Simulation summary

1. KNiSn (space group P4/nmm): DFT-r2SCAN density 4.41 g/cm³, energy above competing phases 125 meV/atom, cohesive energy 3.05 eV/atom, states at Fermi level 0.34 per eV per atom